Relaxed structures from a DFT study of the reaction Mg-O-H* + InMe3 → Mg-O-InMe2* + CH4 (next cycle's ligand exchange; following O-H* + MgCp2 → O-Mg(C5H5)* + CpH and then O-Mg(C5H5)* + H2O → O-Mg(OH)* + CpH; the grafted Mg is bonded to two O and one OH of the surface) on α-cristobalite SiO2(101) with 4.9 single silanols per nm²

They can include metastable forms, forms that only their symmetry keeps from distorting, and reference structures, such as a clean host or a free molecule. Many lattices were held, and may come from another functional. Learned potentials proposed many of the starting structures, and made any amorphous part.

A slab (2 C, 21 H, 1 In, 1 Mg, 65 O and 32 Si atoms), relaxed in r2SCAN+rVV10 with the first 40 atoms held:
122
Lattice="12.8567 0 0 -2.0524 12.6918 0 0 0 27.5" pbc="T T F"
H 7.08 2.814 6
H 3.353 5.987 6
H -0.375 9.16 6
H 8.755 12.333 6
H 1.73 0.184 6.474
H 10.859 3.357 6.474
H 7.132 6.53 6.474
H 3.405 9.703 6.474
O 5.86 1.102 7.332
O 2.133 4.275 7.332
O 11.262 7.448 7.332
O 7.535 10.621 7.332
Si 6.589 2.542 7.355
Si 2.862 5.715 7.355
Si -0.866 8.888 7.355
Si 8.264 12.061 7.355
Si 2.254 0.295 7.843
O 9.267 0.518 7.773
Si 11.383 3.467 7.843
O 5.539 3.691 7.773
Si 7.656 6.64 7.843
O 1.812 6.864 7.773
Si 3.929 9.813 7.843
O 10.941 10.037 7.773
O 0 2.816 7.898
O 9.129 5.989 7.898
O 5.402 9.162 7.898
O 1.675 12.335 7.898
Si 5.232 0.017 8.345
O 2.383 1.84 8.29
Si 1.505 3.19 8.345
O 11.512 5.013 8.29
Si 10.634 6.363 8.345
O 7.785 8.186 8.29
Si 6.907 9.536 8.345
O 4.058 11.358 8.29
O 7.806 2.577 8.414
O 4.078 5.75 8.414
O 0.351 8.923 8.414
O 9.481 12.096 8.414
Si 9.105 1.721 8.848
Si 5.383 4.898 8.843
O 10.408 2.673 8.866
O 6.68 5.856 8.862
Si 1.649 8.064 8.858
O 2.955 9.018 8.864
Si 10.778 11.236 8.857
O -0.775 12.192 8.864
O 5.296 0.632 9.837
O 10.654 7.002 9.824
O 6.886 10.196 9.823
O 1.531 3.771 9.857
O 8.889 1.147 10.344
O 5.219 4.318 10.334
O 1.453 7.476 10.349
O 10.547 10.669 10.351
Si 4.501 0.39 11.212
O 9.16 5.346 11.22
O 5.413 8.546 11.234
O 1.684 11.67 11.177
O -0.008 2.139 11.254
Si 0.847 3.519 11.298
Si 9.969 6.752 11.256
Si 6.224 9.943 11.268
O 3.543 1.652 11.491
O -0.135 4.764 11.613
O 8.951 7.961 11.585
O 5.201 11.147 11.656
Si 9.348 1.379 11.877
Si 5.647 4.57 11.872
Si 1.901 7.72 11.892
Si 11.043 10.845 11.889
O 10.788 0.715 12.149
O -0.351 10.223 12.079
O 7.105 3.945 12.187
O 5.775 6.139 12.233
O 3.372 7.095 12.152
O 2.017 9.279 12.245
O 9.488 2.94 12.253
O -1.729 12.412 12.292
O 5.608 0.415 12.448
Si 12.341 1.09 12.388
Si 8.659 4.322 12.38
O 11.123 6.737 12.388
Si 4.912 7.497 12.374
O 7.393 9.951 12.383
Si 1.183 10.672 12.409
O 1.958 3.451 12.481
Si 3.375 2.69 12.74
Si -0.396 5.894 12.745
Si 8.71 9.075 12.738
Si 4.958 12.305 12.744
O 8.235 0.651 12.814
O 4.538 3.824 12.763
O 0.851 6.916 12.834
O 9.982 10.064 12.839
O 8.919 5.012 13.835
O 5.144 8.18 13.838
O 1.433 11.379 13.787
O 12.527 1.785 13.856
O 3.451 1.872 14.115
H 9.837 4.99 14.147
O 8.334 8.339 14.144
O -0.744 5.162 14.163
H 6.06 8.179 14.153
O 4.595 11.732 14.24
H 0.488 1.574 14.321
H -0.418 4.26 14.273
H 8.678 7.448 14.284
Mg 4.488 0.138 14.415
H 4.632 10.777 14.381
H 6.283 3.777 15.141
H 5.159 5.134 15.358
C 5.536 4.213 15.807
In 3.935 2.808 16.081
O 4.884 0.85 16.152
H 1.295 3.295 16.515
H 5.625 0.668 16.731
H 1.651 1.58 16.846
H 6.009 4.458 16.76
C 1.999 2.605 16.988
H 2.016 2.822 18.057

A slab (2 C, 21 H, 1 In, 1 Mg, 65 O and 32 Si atoms), relaxed in r2SCAN+rVV10 with the first 40 atoms held:
122
Lattice="12.8567 0 0 -2.0524 12.6918 0 0 0 27.5" pbc="T T F"
H 7.08 2.814 6
H 3.353 5.987 6
H -0.375 9.16 6
H 8.755 12.333 6
H 1.73 0.184 6.474
H 10.859 3.357 6.474
H 7.132 6.53 6.474
H 3.405 9.703 6.474
O 5.86 1.102 7.332
O 2.133 4.275 7.332
O 11.262 7.448 7.332
O 7.535 10.621 7.332
Si 6.589 2.542 7.355
Si 2.862 5.715 7.355
Si -0.866 8.888 7.355
Si 8.264 12.061 7.355
Si 2.254 0.295 7.843
O 9.267 0.518 7.773
Si 11.383 3.467 7.843
O 5.539 3.691 7.773
Si 7.656 6.64 7.843
O 1.812 6.864 7.773
Si 3.929 9.813 7.843
O 10.941 10.037 7.773
O 0 2.816 7.898
O 9.129 5.989 7.898
O 5.402 9.162 7.898
O 1.675 12.335 7.898
Si 5.232 0.017 8.345
O 2.383 1.84 8.29
Si 1.505 3.19 8.345
O 11.512 5.013 8.29
Si 10.634 6.363 8.345
O 7.785 8.186 8.29
Si 6.907 9.536 8.345
O 4.058 11.358 8.29
O 7.806 2.577 8.414
O 4.078 5.75 8.414
O 0.351 8.923 8.414
O 9.481 12.096 8.414
Si 9.103 1.721 8.844
Si 5.381 4.896 8.847
O 10.409 2.671 8.867
O 6.681 5.854 8.863
Si 1.649 8.064 8.858
O 2.955 9.018 8.864
Si 10.779 11.237 8.859
O -0.775 12.193 8.864
O 5.307 0.631 9.833
O 10.662 7.004 9.823
O 6.884 10.196 9.825
O 1.535 3.77 9.857
O 8.866 1.147 10.336
O 5.211 4.323 10.342
O 1.453 7.469 10.346
O 10.555 10.688 10.362
Si 4.508 0.406 11.208
O 9.194 5.329 11.214
O 5.43 8.528 11.231
O 1.682 11.691 11.188
O 0.01 2.151 11.281
Si 0.872 3.529 11.309
Si 9.985 6.744 11.258
Si 6.231 9.93 11.272
O 3.568 1.683 11.467
O -0.114 4.773 11.618
O 8.957 7.944 11.591
O 5.201 11.125 11.678
Si 9.356 1.363 11.86
Si 5.66 4.558 11.879
Si 1.91 7.722 11.885
Si 11.049 10.851 11.903
O 10.797 0.682 12.078
O 3.379 7.093 12.143
O -0.342 10.236 12.091
O 7.128 3.939 12.16
O 2.029 9.285 12.217
O 9.506 2.92 12.251
O 5.78 6.126 12.251
O -1.737 12.411 12.345
O 5.623 0.425 12.437
Si 12.333 1.093 12.386
Si 8.681 4.306 12.369
O 11.137 6.738 12.392
Si 4.919 7.487 12.376
O 7.405 9.941 12.382
Si 1.197 10.675 12.411
O 1.994 3.479 12.48
Si 3.393 2.686 12.745
Si 8.72 9.063 12.739
Si 4.965 12.306 12.74
O 8.257 0.631 12.812
O 4.581 3.797 12.796
Si -0.378 5.901 12.75
O 0.862 6.93 12.84
O 9.992 10.051 12.842
O 12.482 1.843 13.829
O 8.934 4.997 13.826
O 5.145 8.183 13.835
O 1.47 11.353 13.799
O 3.44 1.804 14.076
H 9.852 4.979 14.137
O 8.347 8.331 14.148
O -0.718 5.16 14.166
H 6.059 8.175 14.157
O 4.573 11.769 14.248
H -0.396 4.254 14.257
H 8.687 7.438 14.282
Mg 4.54 0.115 14.41
H 4.625 10.819 14.417
H -0.058 1.323 14.576
H 4.122 4.644 15.621
H 1.274 0.25 15.738
O 4.634 0.769 16.216
In 3.033 2.245 16.183
C 1.299 1.007 16.529
H 0.366 1.576 16.558
C 3.812 4.203 16.571
H 4.977 0.386 17.023
H 3.068 4.849 17.037
H 4.684 4.133 17.223
H 1.388 0.481 17.481

A slab (2 C, 21 H, 1 In, 1 Mg, 65 O and 32 Si atoms), relaxed in r2SCAN+rVV10 with the first 40 atoms held:
122
Lattice="12.8567 0 0 -2.0524 12.6918 0 0 0 27.5" pbc="T T F"
H 7.08 2.814 6
H 3.353 5.987 6
H -0.375 9.16 6
H 8.755 12.333 6
H 1.73 0.184 6.474
H 10.859 3.357 6.474
H 7.132 6.53 6.474
H 3.405 9.703 6.474
O 5.86 1.102 7.332
O 2.133 4.275 7.332
O 11.262 7.448 7.332
O 7.535 10.621 7.332
Si 6.589 2.542 7.355
Si 2.862 5.715 7.355
Si -0.866 8.888 7.355
Si 8.264 12.061 7.355
Si 2.254 0.295 7.843
O 9.267 0.518 7.773
Si 11.383 3.467 7.843
O 5.539 3.691 7.773
Si 7.656 6.64 7.843
O 1.812 6.864 7.773
Si 3.929 9.813 7.843
O 10.941 10.037 7.773
O 0 2.816 7.898
O 9.129 5.989 7.898
O 5.402 9.162 7.898
O 1.675 12.335 7.898
Si 5.232 0.017 8.345
O 2.383 1.84 8.29
Si 1.505 3.19 8.345
O 11.512 5.013 8.29
Si 10.634 6.363 8.345
O 7.785 8.186 8.29
Si 6.907 9.536 8.345
O 4.058 11.358 8.29
O 7.806 2.577 8.414
O 4.078 5.75 8.414
O 0.351 8.923 8.414
O 9.481 12.096 8.414
Si 5.378 4.899 8.833
Si 9.104 1.721 8.851
O 10.408 2.672 8.867
O 6.683 5.848 8.866
Si 1.652 8.065 8.855
O 2.956 9.02 8.863
Si 10.778 11.236 8.857
O -0.775 12.191 8.864
O 5.314 0.633 9.835
O 10.667 6.968 9.841
O 6.902 10.198 9.823
O 1.53 3.763 9.863
O 5.146 4.314 10.311
O 1.477 7.471 10.343
O 10.549 10.662 10.348
O 8.881 1.165 10.354
Si 4.528 0.371 11.21
O 5.489 8.496 11.221
O 1.706 11.656 11.155
O 0 2.127 11.256
Si 0.86 3.503 11.313
O 9.211 5.312 11.281
Si 10.03 6.714 11.298
Si 6.266 9.911 11.272
O 3.57 1.627 11.505
O 9.01 7.926 11.624
O -0.105 4.751 11.66
O 5.218 11.089 11.679
Si 5.64 4.529 11.826
Si 9.348 1.359 11.891
Si 1.952 7.722 11.876
Si 11.069 10.837 11.878
O 7.089 3.836 12.018
O -0.324 10.207 12.042
O 10.792 0.692 12.126
O 3.424 7.088 12.124
O 5.819 6.084 12.227
O 2.073 9.284 12.219
O 9.464 2.908 12.333
O -1.71 12.405 12.276
O 5.63 0.375 12.449
Si 12.341 1.073 12.381
Si 8.605 4.28 12.364
O 11.18 6.69 12.428
Si 4.969 7.455 12.359
O 7.438 9.924 12.382
Si 1.206 10.655 12.383
O 1.974 3.396 12.494
Si 3.4 2.663 12.75
O 8.25 0.6 12.823
O 4.552 3.812 12.767
Si -0.309 5.891 12.801
O 0.91 6.946 12.832
Si 8.76 9.06 12.752
O 10.025 10.055 12.845
Si 4.973 12.257 12.753
O 8.71 5.027 13.81
O 5.209 8.129 13.827
O 1.434 11.358 13.767
O 12.469 1.748 13.86
O 3.529 1.867 14.136
H 6.133 8.157 14.121
H 0.493 1.766 14.249
O 8.382 8.345 14.17
H 12.059 4.35 14.331
O -0.403 5.226 14.274
H 8.803 7.494 14.341
O 4.599 11.693 14.251
Mg 4.493 0.093 14.423
H 4.64 10.738 14.393
H 8.148 4.669 14.512
H 6.664 3.149 14.779
H 6.008 4.789 15.085
C 6.178 3.799 15.512
In 4.287 2.858 15.98
O 4.919 0.788 16.166
H 1.835 3.903 16.417
H 6.8 3.881 16.407
H 5.657 0.547 16.726
C 2.437 3.201 16.999
H 1.907 2.25 17.076
H 2.582 3.611 17.999

A slab (2 C, 21 H, 1 In, 1 Mg, 65 O and 32 Si atoms), relaxed in r2SCAN+rVV10 with the first 40 atoms held:
122
Lattice="12.8567 0 0 -2.0524 12.6918 0 0 0 27.5" pbc="T T F"
H 7.08 2.814 6
H 3.353 5.987 6
H -0.375 9.16 6
H 8.755 12.333 6
H 1.73 0.184 6.474
H 10.859 3.357 6.474
H 7.132 6.53 6.474
H 3.405 9.703 6.474
O 5.86 1.102 7.332
O 2.133 4.275 7.332
O 11.262 7.448 7.332
O 7.535 10.621 7.332
Si 6.589 2.542 7.355
Si 2.862 5.715 7.355
Si -0.866 8.888 7.355
Si 8.264 12.061 7.355
Si 2.254 0.294 7.843
O 9.266 0.518 7.774
Si 11.383 3.467 7.843
O 5.539 3.691 7.774
Si 7.656 6.64 7.843
O 1.812 6.864 7.774
Si 3.929 9.813 7.843
O 10.942 10.037 7.774
O 0 2.816 7.898
O 9.129 5.989 7.898
O 5.402 9.162 7.898
O 1.675 12.335 7.898
Si 5.232 0.017 8.345
O 2.383 1.84 8.29
Si 1.505 3.19 8.345
O 11.512 5.013 8.29
Si 10.634 6.363 8.345
O 7.785 8.186 8.29
Si 6.907 9.536 8.345
O 4.058 11.358 8.29
O 7.806 2.577 8.414
O 4.078 5.75 8.414
O 0.351 8.923 8.414
O 9.48 12.096 8.414
Si 9.109 1.719 8.842
O 10.402 2.683 8.865
Si 5.381 4.894 8.856
O 6.679 5.854 8.862
Si 1.65 8.066 8.857
O 2.956 9.018 8.863
Si 10.782 11.236 8.855
O -0.778 12.199 8.861
O 5.287 0.647 9.827
O 1.502 3.828 9.827
O 10.619 6.998 9.83
O 6.873 10.201 9.822
O 8.947 1.092 10.323
O 10.602 10.644 10.346
O 5.239 4.322 10.361
O 1.447 7.502 10.355
Si 4.456 0.499 11.195
O 1.601 11.797 11.225
O -0.102 2.291 11.256
Si 0.789 3.649 11.261
O 9.016 5.505 11.306
Si 9.907 6.862 11.266
O 5.373 8.608 11.27
Si 6.18 10.008 11.263
O 3.542 1.804 11.407
O -0.173 4.922 11.54
O 8.957 8.133 11.553
O 5.168 11.238 11.603
Si 9.344 1.427 11.853
Si 5.587 4.591 11.92
Si 1.87 7.803 11.896
Si 11.053 10.942 11.881
O 9.438 3.02 12.068
O -1.735 12.533 12.133
O 5.709 6.172 12.232
O 3.326 7.165 12.197
O 1.997 9.37 12.202
O -0.362 10.337 12.223
O 10.777 0.836 12.284
O 7.047 3.988 12.333
O 5.57 0.499 12.43
Si 12.353 1.199 12.393
O 1.909 3.609 12.423
Si 8.617 4.368 12.385
O 11.049 6.826 12.413
Si 4.873 7.546 12.401
O 7.339 10.046 12.391
Si 1.196 10.77 12.468
Si 3.264 2.747 12.732
Si -0.443 6.003 12.715
Si 8.694 9.229 12.723
Si 4.925 12.383 12.713
O 8.182 0.762 12.775
O 4.491 3.838 12.825
O 0.788 7.039 12.839
O 9.946 10.236 12.837
O 1.572 11.427 13.846
O -0.158 1.801 13.866
O 8.971 4.851 13.906
O 5.116 8.207 13.87
O 3.137 1.842 14.017
H 0.779 1.735 14.117
H 9.919 4.909 14.115
O -0.793 5.225 14.112
O 8.345 8.494 14.137
H 6.034 8.246 14.175
O 4.674 11.791 14.213
Mg 4.423 0.384 14.326
H -0.299 4.419 14.305
H 4.485 10.847 14.295
H 8.978 7.86 14.488
H 6.591 5.55 14.972
H 9.613 1.992 15.081
H 5.074 4.751 15.449
O 5.437 1.636 15.478
H 4.69 2.257 15.473
In 7.113 2.965 15.52
H 8.512 0.676 15.573
C 6.135 4.856 15.678
C 8.811 1.706 15.762
H 6.251 5.256 16.688
H 9.174 1.801 16.788

A slab (2 C, 21 H, 1 In, 1 Mg, 65 O and 32 Si atoms), relaxed in r2SCAN+rVV10 with the first 40 atoms held:
122
Lattice="12.8567 0 0 -2.0524 12.6918 0 0 0 27.5" pbc="T T F"
H 7.08 2.814 6
H 3.353 5.987 6
H -0.375 9.16 6
H 8.755 12.333 6
H 1.73 0.184 6.474
H 10.859 3.357 6.474
H 7.132 6.53 6.474
H 3.405 9.703 6.474
O 5.86 1.102 7.332
O 2.133 4.275 7.332
O 11.262 7.448 7.332
O 7.535 10.621 7.332
Si 6.589 2.542 7.355
Si 2.862 5.715 7.355
Si -0.866 8.888 7.355
Si 8.264 12.061 7.355
Si 2.254 0.294 7.843
O 9.266 0.518 7.774
Si 11.383 3.467 7.843
O 5.539 3.691 7.774
Si 7.656 6.64 7.843
O 1.812 6.864 7.774
Si 3.929 9.813 7.843
O 10.942 10.037 7.774
O 0 2.816 7.898
O 9.129 5.989 7.898
O 5.402 9.162 7.898
O 1.675 12.335 7.898
Si 5.232 0.017 8.345
O 2.383 1.84 8.29
Si 1.505 3.19 8.345
O 11.512 5.013 8.29
Si 10.634 6.363 8.345
O 7.785 8.186 8.29
Si 6.907 9.536 8.345
O 4.058 11.358 8.29
O 7.806 2.577 8.414
O 4.078 5.75 8.414
O 0.351 8.923 8.414
O 9.48 12.096 8.414
Si 9.105 1.721 8.848
Si 5.383 4.898 8.843
O 10.408 2.673 8.867
O 6.68 5.856 8.863
Si 1.65 8.065 8.858
O 2.955 9.018 8.865
Si 10.778 11.236 8.857
O -0.775 12.192 8.865
O 5.297 0.631 9.837
O 10.655 7.001 9.824
O 6.887 10.195 9.824
O 1.531 3.772 9.856
O 8.889 1.149 10.345
O 5.217 4.32 10.335
O 1.452 7.478 10.35
O 10.548 10.67 10.352
Si 4.502 0.389 11.213
O 9.161 5.346 11.223
O 5.413 8.545 11.234
O 1.683 11.67 11.177
O -0.008 2.142 11.258
Si 0.847 3.522 11.297
Si 9.969 6.753 11.257
Si 6.223 9.943 11.267
O 3.544 1.652 11.494
O -0.136 4.767 11.611
O 8.95 7.962 11.586
O 5.2 11.148 11.653
Si 9.348 1.379 11.878
Si 5.647 4.57 11.873
Si 1.899 7.721 11.893
Si 11.042 10.846 11.889
O 10.788 0.717 12.149
O -0.353 10.224 12.082
O 7.105 3.945 12.187
O 5.772 6.139 12.238
O 3.37 7.096 12.152
O 2.016 9.28 12.249
O 9.488 2.94 12.256
O -1.73 12.413 12.293
Si 12.341 1.091 12.39
Si 8.659 4.322 12.381
O 11.122 6.739 12.39
Si 4.91 7.497 12.376
O 7.391 9.951 12.384
Si 1.182 10.674 12.41
O 5.606 0.41 12.452
O 1.96 3.459 12.478
Si 3.373 2.692 12.742
Si -0.397 5.896 12.745
Si 8.709 9.076 12.739
Si 4.96 12.302 12.745
O 8.234 0.652 12.813
O 4.542 3.821 12.767
O 0.85 6.917 12.835
O 9.98 10.065 12.839
O 8.916 5.012 13.838
O 5.14 8.182 13.84
O 1.433 11.384 13.786
O 12.529 1.785 13.858
O 3.439 1.876 14.117
H 9.834 4.991 14.149
O 8.336 8.34 14.145
O -0.741 5.16 14.162
H 6.056 8.181 14.156
O 4.608 11.724 14.241
H 0.481 1.559 14.331
H -0.417 4.257 14.268
H 8.678 7.447 14.281
Mg 4.484 0.149 14.408
H 4.631 10.767 14.371
H 6.223 3.857 15.271
H 5.009 5.149 15.362
C 5.413 4.274 15.873
O 4.894 0.864 16.14
In 3.88 2.789 16.107
H 1.213 3.124 16.542
H 5.639 0.687 16.714
H 1.667 1.424 16.829
H 5.81 4.586 16.841
C 1.954 2.464 16.999
H 1.957 2.653 18.074
